Calculated properties

Sb$_{2}$S$_{3}$(100)/PdSe(001) interface / r2SCAN+rVV10 / interface separation energy 0.529 J m-2 / shortest nearest-neighbour distance across the interface 2.37 Å / interface dipole barrier -0.709 eV
I4/mmm Ca4Bi2O(001) on P-3m1 La2O3(0001) / r2SCAN+rVV10 / interface separation energy 0.923 J m-2 / shortest nearest-neighbour distance across the interface 2.22 Å / interface dipole barrier 0.444 eV